DFT results

Q: What does DFT (r2SCAN) give for NiMo2B2H (P4/mbm)?
A: The net spin moment is 0.00 μB/atom.